DFT results

According to r2SCAN+D3(BJ), Bi1 In1 O4 in Cmmm, #65 (under biaxial strain of +1.5% in the (001) plane) has an E(ε) − E(0) of 4.337 meV atom⁻¹ and a mean biaxial stress (tension positive) of 3.439 GPa. According to GFN1-xTB (tight binding), SiGe in R-3m (+3% biaxial strain in the (11-20) plane, other dimensions held) has an E(ε) − E(0) of 21.47 meV atom⁻¹ and a mean biaxial stress (tension positive) of 4.527 GPa. At the r2SCAN level, Tl3VO4 in Imm2 (+1.5% uniaxial strain along [100], other dimensions held) shows an E(ε) − E(0) of 0.877 meV atom⁻¹ and a uniaxial stress σ (positive in tension) of 0.946 GPa. At the PET-MAD-S 1.6 (machine-learned potential) level, Cd1 Cu4 Sc1 in F-43m, #216 (under biaxial strain of -2.4% in the (110) plane) shows an E(ε) − E(0) of 11.50 meV atom⁻¹ and a mean biaxial stress (tension positive) of -5.584 GPa. At the PET-OMat-S (machine-learned potential) level, Ag1 Ca1 H6 Rh1 in F-43m, #216 (uniaxially strained by +0.75% along [001]) shows an E(ε) − E(0) of 0.096 meV atom⁻¹ and a uniaxial stress σ (positive in tension) of 0.451 GPa. According to PET-MAD-S 1.6 (machine-learned potential), Mg1 O3 Zn2 in I4/mmm, #139 (under biaxial strain of +1.5% in the (001) plane) has an E(ε) − E(0) of 3.435 meV atom⁻¹ and a mean biaxial stress (tension positive) of 3.682 GPa. At the PET-OMAD-S (machine-learned potential) level, C1 Ge8 Si1 in Imm2, #44 (-3.6% biaxial (001) strain at constant perpendicular cell length) shows an E(ε) − E(0) of 32.50 meV atom⁻¹ and a mean biaxial stress (tension positive) of -7.896 GPa. According to r2SCAN, Ga5AlP4Sb2 in Pmm2 (+1.5% biaxial strain in the (001) plane, other dimensions held) has an E(ε) − E(0) of 5.281 meV atom⁻¹ and a mean biaxial stress (tension positive) of 2.381 GPa. According to HSE06, FeB in Cmcm (-1.2% biaxial strain in the (001) plane) (remark: doubtful) has an E(ε) − E(0) of 2.477 meV atom⁻¹ and a mean biaxial stress (tension positive) of -4.532 GPa. According to r2SCAN, YBi3O4Se2 in Amm2 (-1% biaxial strain in the (001) plane) has an E(ε) − E(0) of 2.426 meV atom⁻¹ and a mean biaxial stress (tension positive) of -2.202 GPa. At the PET-OMAD-S (machine-learned potential) level, Be2 Hg1 S4 Zn1 in P-42m, #111 (under biaxial strain of +0.5% in the (001) plane) shows an E(ε) − E(0) of 0.303 meV atom⁻¹ and a mean biaxial stress (tension positive) of 0.518 GPa. According to PBEsol, ZnAlSbTe in R3m (+2% uniaxial strain along [1-100], other dimensions held) has an E(ε) − E(0) of 3.167 meV atom⁻¹ and a uniaxial stress σ (positive in tension) of 1.752 GPa. At the PET-OMat-S (machine-learned potential) level, Ce2N2Se in P-3m1 (-3% biaxial strain in the (0001) plane) shows an E(ε) − E(0) of 23.30 meV atom⁻¹ and a mean biaxial stress (tension positive) of -6.998 GPa. At the r2SCAN level, As2 Br1 C1 Cl1 Sr2 in Cm, #8 (uniaxially strained by -1.5% along [010]) shows an E(ε) − E(0) of 0.407 meV atom⁻¹ and a uniaxial stress σ (positive in tension) of -0.290 GPa. According to SevenNet-l3i5 (machine-learned potential), Co2 Nb1 Si2 in I4/mmm, #139 (under biaxial strain of +2.4% in the (100) plane) has an E(ε) − E(0) of 7.833 meV atom⁻¹ and a mean biaxial stress (tension positive) of 4.010 GPa. At the MACE-MPA-0 (machine-learned potential) level, Al3 As4 In3 Sb2 in P3m1, #156 (under biaxial strain of -1% in the (11-20) plane) shows an E(ε) − E(0) of 1.792 meV atom⁻¹ and a mean biaxial stress (tension positive) of -1.014 GPa. According to LDA, alpha-rhombohedral boron (under biaxial strain of -2.4% in the (0001) plane) has an E(ε) − E(0) of 16.21 meV atom⁻¹ and a mean biaxial stress (tension positive) of -16.03 GPa. According to LDA, scheelite-type calcium molybdate in I41/a, #88 (uniaxial strain ∥ [001]: +2%, transverse dimensions constant) has an E(ε) − E(0) of 2.095 meV atom⁻¹ and a uniaxial stress σ (positive in tension) of 2.668 GPa. According to PBEsol, ordered Sn0.25Si0.75 in P3m1, #156 (under biaxial strain of -0.75% in the (0001) plane) has an E(ε) − E(0) of 1.552 meV atom⁻¹ and a mean biaxial stress (tension positive) of -1.328 GPa. At the SevenNet-0 (machine-learned potential) level, C1 O1 Zr2 in R-3m, #166 (uniaxial strain ∥ [0001]: +1%, transverse dimensions constant) shows an E(ε) − E(0) of 1.064 meV atom⁻¹ and a uniaxial stress σ (positive in tension) of 2.699 GPa. At the PET-OMat-S (machine-learned potential) level, Ag2 Rh5 in I4/mmm, #139 (uniaxially strained by +3% along [001]) shows an E(ε) − E(0) of 6.569 meV atom⁻¹ and a uniaxial stress σ (positive in tension) of 4.653 GPa. According to SevenNet-0 (machine-learned potential), Ni2 W1 in Immm, #71 (under biaxial strain of +1% in the (001) plane) has an E(ε) − E(0) of 3.044 meV atom⁻¹ and a mean biaxial stress (tension positive) of 3.915 GPa. At the PBEsol level, Be1 Se2 Zn1 in P3m1, #156 (uniaxially strained by -1.5% along [0001]) shows an E(ε) − E(0) of 1.994 meV atom⁻¹ and a uniaxial stress σ (positive in tension) of -2.117 GPa. At the PBEsol level, Mg3 O8 Si2 Zn1 in Cm, #8 (uniaxially strained by +3% along [001]) shows an E(ε) − E(0) of 6.721 meV atom⁻¹ and a uniaxial stress σ (positive in tension) of 8.006 GPa. According to PBEsol, scheelite-type ScVO4 in I41/a (-2% biaxial strain in the (110) plane) has an E(ε) − E(0) of 3.050 meV atom⁻¹ and a mean biaxial stress (tension positive) of -2.294 GPa. According to PET-MAD-S 1.6 (machine-learned potential), ordered Ta0.5Nb0.5Pt in C2/m, #12 (+2.4% biaxial (001) strain at constant perpendicular cell length) has an E(ε) − E(0) of 29.40 meV atom⁻¹ and a mean biaxial stress (tension positive) of 11.39 GPa. At the r2SCAN level, Si4C3Ge in I-42m (-0.8% uniaxial strain along [001]) shows an E(ε) − E(0) of 0.625 meV atom⁻¹ and a uniaxial stress σ (positive in tension) of -1.938 GPa. At the PBEsol level, rock-salt magnesium telluride (under biaxial strain of +1% in the (001) plane) shows an E(ε) − E(0) of 1.499 meV atom⁻¹ and a mean biaxial stress (tension positive) of 1.052 GPa. At the GFN1-xTB (tight binding) level, ordered InP0.2As0.8 in I-4m2, #119 (under biaxial strain of +2.4% in the (001) plane) shows an E(ε) − E(0) of 4.807 meV atom⁻¹ and a mean biaxial stress (tension positive) of 1.149 GPa. According to r2SCAN, Al2 In1 P3 in I-4m2, #119 (under biaxial strain of -1% in the (001) plane) has an E(ε) − E(0) of 1.736 meV atom⁻¹ and a mean biaxial stress (tension positive) of -1.266 GPa. At the r2SCAN level, cubic potassium tantalate (uniaxially strained by +1.5% along [110]) shows an E(ε) − E(0) of 2.539 meV atom⁻¹ and a uniaxial stress σ (positive in tension) of 4.483 GPa. At the SCAN level, ordered Sc0.5Al0.5N in P-4m2, #115 (+2% biaxial (001) strain at constant perpendicular cell length) shows an E(ε) − E(0) of 11.35 meV atom⁻¹ and a mean biaxial stress (tension positive) of 6.883 GPa.